Calculated properties

Calculations on Bi$_4$As$_2$Te$_3$ in P$\bar{3}$m1 with HSE06+D3 yield a calculated E$_g$ (direct) of 0.463 eV.

Calculations on Fe$_2$AuCo$_2$NiGa$_2$ in P$\bar{4}$m2 with PBEsol (remark: without LO-TO splitting) yield a highest-frequency Γ mode without LO–TO splitting of 268 cm-1.

With HSE06, we obtain for Hg3Zn5S5Se3 in P3m1 (+1% biaxial strain in the (0001) plane) a calculated E$_g$ (direct) of 0.788 eV.

With PET-MAD-S 1.6 (machine-learned potential), we obtain for In$_6$AsP$_5$ in P31m (+1.5% [11$\bar{2}$0]/[1$\bar{1}$00] shear strain) a strain energy of 0.448 meV per atom and a τ of 0.402 GPa.